Simulation summary

formula & symmetry & system & functional & result \\
\hline
Zr$_{2}$Ni$_{2}$Sb & - & (100)-oriented slab, ~10 Å thick, indexed on the ordered crystal's axes & rMS-RPBEl & near-Fermi-level density of states (DOS, window half-width ≈ 0.2 eV) 0.647 states/eV per atom \\
(100)-oriented UAsS surface & I4/mmm, No. 139 & film 3.8 angstroms in thickness & LDA & near-Fermi-level density of states (DOS, window half-width ≈ 0.2 eV) 2.333 states/eV per atom; spin polarization near E$_{F}$ 91.20 %; largest atomic spin magnetic moment 1.664 μB \\